Simulation summary

* monoclinic HfO2 (P2_1/c), Ca replacing Hf (CaHf): PBE0 (remark: the host may rearrange around Ca_Hf(0)) metastable (-/0) acceptor level above the valence band 1.93 eV